We ran PET-MAD-S 1.6 (machine-learned potential) on a neutral Al-site vacancy (V_Al) (12-fold site) in Al5IrTi in P4/mmm (28-atom cell, from the pure elements) and found that its E_f is 1.60 eV. When GaInMn2O6 in R3 is calculated with r2SCAN meta-GGA, the maximum site-projected spin moment is 4.123 μ_B. When a thin (100)-oriented layer of CaCl4CsRb (about 8 Å thick) is calculated with DFT (PBEsol), the E_vac − E_VBM is 5.96 eV. We ran DFT (PBEsol) on MgZn5GeO8 in Immm and found that its bulk modulus B is 162 GPa. When Au3CaY2 in P4/mmm is calculated with DFT (PBEsol), the lowest optical phonon frequency at Γ (imaginary shown as negative) is 44.44 1/cm. We ran HSEsol on Pb3STe3Zn in Amm2 and found that its electron effective mass m* is 0.22 m0. We ran HISS on a free-standing 2D crystal of Br2PtSe2 and found that its E_vac − E_VBM is 6.86 eV. When Te incorporated on the I sublattice (Te_I) (3-fold site) in CI12Zr6 in R-3 (1 in 24) is calculated with HSE06 hybrid DFT (remark: doubtful: it includes the strain energy of another functional's geometry), the substitution energy E_sub is 0.39 eV. We ran HSE06 hybrid DFT on a neutral Al-site vacancy (V_Al) (site 1 of 3) in Al3As6Ga5P2 in Pm (32-atom cell, from the pure elements) (remark: doubtful: it includes the strain energy of another functional's geometry) and found that its E_f is 4.75 eV. We ran r²SCAN-L on Ir3Ni in P4/mmm (remark: doubtful: it includes the strain energy of another functional's geometry) and found that its E_f is 0.02 eV atom⁻¹. We ran r2SCAN meta-GGA on CGa2Nb3 in P4132 and found that its cell parameter a is 7.058 Å. When a neutral Ir vacancy (10-fold site) in Y4Ir4Ga in C2/m (27-atom cell, from the pure elements) is calculated with HSE06 hybrid DFT (remark: doubtful: it includes the strain energy of another functional's geometry), the E_f is 1.74 eV.